Computed values

Ag (111)/rhombohedral LaAlO₃ (0001) stack, lattice match 3; r²SCAN+rVV10 with HSE06 band edges (remark: this method failed a lab check: a barrier's change between two metals on one substrate); electron barrier: 1.28 eV; hole barrier: 3.96 eV
KLaO₂ (101̄1)/CaCl₂ (100) interface; r²SCAN+rVV10 with HSE06 band edges; valence offset (film less substrate): 1.22 eV; conduction offset (film less substrate): -0.700 eV